Simulation summary

crystal	symmetry	system	method	remark	highest Γ-point phonon frequency [cm⁻¹]
B2 IrAl	Pm-3m	-2.25% uniaxial strain along [001], other dimensions held	PET-OMat-S (machine-learned potential)	without LO-TO splitting	295
TaNb2Au6	R-3m	at 8 GPa	r2SCAN	without LO-TO splitting	201
ScZrZn	P4/nmm	-	PBEsol	without LO-TO splitting	216
RbBaBO3	C2/m	-	r2SCAN	without LO-TO splitting	1255
PbCl2	P21/m	-	vdW-DF2	without LO-TO splitting	186
Ga4Pb	I4/m	-	PET-OMat-S (machine-learned potential)	without LO-TO splitting	146
Ca3BN3	P4/mmm	-	rev-vdW-DF2	without LO-TO splitting	1672
LiInTe2	P-3m1	at 6 GPa	PBEsol	without LO-TO splitting	321
HgZnS2	R3m	-	PBEsol	without LO-TO splitting	324
BaAu2PbTe4	I222	-	PET-MAD-S 1.6 (machine-learned potential)	without LO-TO splitting	176
Sc2Se2Te	Immm	-	LDA	without LO-TO splitting	258
Rb2CaCl4	I4/mmm	-	vdW-DF-cx	without LO-TO splitting	327
LaNiAs	I41md	-	r2SCAN	without LO-TO splitting	240
ZrHgSe2	R3m	-	PET-MAD-S 1.6 (machine-learned potential)	without LO-TO splitting	257
Cd4Zn3S6Se	R3m	-	PBEsol	without LO-TO splitting	331
Bi2O2Se	I4/mmm	+1% uniaxial strain along [100]	PBEsol	without LO-TO splitting	428